H₃PO₄-induced splitting of the Si–N bond in a water-solvated silicon nitride cluster (Si(NHSiH₃)(OH)₂-NHSiH₃), 3 further explicit waters, etchant at 1 mol/L, associative path by ωB97M-V/SMD//B3LYP-D4 (remark: this method missed its lab check) → electronic energy of the entrance-channel complex relative to the separated-reactant asymptote -52.8 kJ mol⁻¹, electronic energy of TS1 (Si–O bond formation) relative to the isolated reactants -38.8 kJ mol⁻¹, ΔE_elec of the intermediate (adduct) vs. separated reactants -86.1 kJ mol⁻¹, TS2 electronic energy (Si-N bond breaks, vs. free reactants) -57.5 kJ mol⁻¹, electronic energy of the exit-channel complex relative to the separated-reactant asymptote -112.2 kJ mol⁻¹
the aqueous cleavage of the Ge-H bond of GeH(GeH3)(OH)-H (a cluster model of germanium) by OH⁻, 3 further explicit waters, etchant at 1 mol/L, associative path by ωB97M-V/SMD//B3LYP-D4 (remark: this method missed its lab check) → electronic energy of the entrance-channel complex relative to the separated-reactant asymptote -44.6 kJ mol⁻¹, electronic energy change from the isolated reactants to the first TS (germanium–oxygen bond formation and hydrogen transfer) -14.8 kJ mol⁻¹, Eel(INT1, adduct) − Eel(separated reactants) -38.2 kJ mol⁻¹, TS2 electronic energy (Ge-H bond breaks, vs. free reactants) 39.5 kJ mol⁻¹, ΔEel(separated reactants → IM2, bond broken and new group on the central atom) 24.2 kJ mol⁻¹, electronic energy of the third transition state (hydrogen transfer) with respect to the separated reactants 39.0 kJ mol⁻¹
germanium–hydrogen bond cleavage by H₃PO₄ in aqueous media for germanium modeled as a GeH(GeH₃)₂–H cluster, 3 further explicit waters, etchant at 1 mol/L, direct path with no adduct by ωB97M-V/SMD//B3LYP-D4 (remark: this method missed its lab check) → electronic energy of the entrance-channel complex relative to the separated-reactant asymptote -32.1 kJ mol⁻¹, electronic energy of the transition state relative to the separated reactants (Ge-O forms, Ge-H breaks and 3 H transfers) 96.6 kJ/mol, electronic energy of the exit-channel complex relative to the separated-reactant asymptote -26.5 kJ mol⁻¹
aqueous cleavage of the Si-Si bond of SiH(OH)-SiH2 in the ring SiH(OH)(SiH2)4 (a cluster model of amorphous silicon) by HF2⁻, 3 further explicit waters, etchant at 1 mol/L, associative path by ωB97M-V/SMD//B3LYP-D4 (remark: this method missed its lab check) → electronic energy of the entrance-channel complex relative to the separated-reactant asymptote -43.0 kJ mol⁻¹, electronic energy of TS1 (Si–F bond formation) relative to the isolated reactants -17.4 kJ mol⁻¹, Eel(INT1, adduct) − Eel(separated reactants) -36.1 kJ mol⁻¹, ΔE‡_elec (separated reactants → TS2, Si–Si bond rupture) -14.7 kJ mol⁻¹, ΔEel(separated reactants → IM2, bond broken and new group on the central atom) -27.0 kJ mol⁻¹, E_rel of TS3 (2 H transfers, electronic energy, zero at isolated reactants) -9.5 kJ mol⁻¹
reaction of H₃PO₄ with Si(CH₂SiH₃)(OH)₂–NHSiH₃ (model compound for SiCN) that cleaves the Si–N linkage in aqueous solution, 3 further explicit waters, etchant at 1 mol/L, associative path by ωB97M-V/SMD//B3LYP-D4 (remark: this method missed its lab check) → electronic energy of the entrance-channel complex relative to the separated-reactant asymptote -54.2 kJ mol⁻¹, electronic energy of TS1 (Si–O bond formation) relative to the isolated reactants -41.2 kJ mol⁻¹, ΔE_elec of the intermediate (adduct) vs. separated reactants -69.6 kJ mol⁻¹, TS2 electronic energy (Si-N bond breaks, vs. free reactants) -62.7 kJ mol⁻¹, electronic energy of the exit-channel complex relative to the separated-reactant asymptote -118.3 kJ mol⁻¹
the aqueous cleavage of the Si-O bond of SiF3-OAs(OH)2 (a cluster model of arsenic-doped oxide) by HF2⁻, 3 further explicit waters, etchant at 1 mol/L, associative path by ωB97M-V/SMD//B3LYP-D4 (remark: this method missed its lab check) → electronic energy of the entrance-channel complex relative to the separated-reactant asymptote -45.6 kJ mol⁻¹, electronic energy change from the isolated reactants to the first TS (silicon–oxygen bond formation and hydrogen transfer) -48.4 kJ mol⁻¹, Eel(INT1, adduct) − Eel(separated reactants) -64.4 kJ mol⁻¹, electronic energy of the second transition state relative to the separated reactants (Si-F forms and H transfer) -43.9 kJ/mol, E_elec rel. to isolated reactants (2nd intermediate, adduct) -101.3 kJ mol⁻¹, electronic energy of the silicon–oxygen bond cleavage transition state (TS3) referenced to the infinitely separated reactants -72.1 kJ mol⁻¹
reaction in which H₂O₂ in water oxidizes the gallium–antimony bond of the GaSb model cluster GaCl₂(H₂O)-SbH₂, 3 further explicit waters, etchant at 1 mol/L, multistep oxidation by ωB97M-V/SMD//B3LYP-D4 (remark: this method missed its lab check; includes the metal's uptake of water; the metal may hold too few waters) → electronic energy of the entrance-channel complex relative to the separated-reactant asymptote -52.7 kJ mol⁻¹, electronic energy of the intermediate relative to the separated reactants (with the bond whole and no new group other than water on the metal after the oxidant has split) -326.3 kJ/mol, electronic energy of the second transition state relative to the separated reactants (Ga-O forms and Ga-Sb breaks) -310.6 kJ/mol, electronic energy of the exit-channel complex relative to the separated-reactant asymptote -395.1 kJ mol⁻¹
aqueous reaction of water with the InP model cluster In(OH)₂(H₂O)-PH₂ that breaks the In–P bond, 2 further explicit waters, in pure water, hydrolysis by ωB97M-V/SMD//B3LYP-D4 (remark: this method missed its lab check; includes the metal's uptake of water; the metal may hold too few waters) → electronic energy of the entrance-channel complex relative to the separated-reactant asymptote -63.8 kJ mol⁻¹, electronic energy of the first transition state relative to the separated reactants (H transfer) 44.5 kJ/mol, electronic energy of the intermediate relative to the separated reactants (with the bond whole and no new group other than water on the metal) -21.5 kJ/mol, TS2 electronic energy (In-P bond breaks, vs. free reactants) -10.2 kJ mol⁻¹, electronic energy of the exit-channel complex relative to the separated-reactant asymptote -12.5 kJ mol⁻¹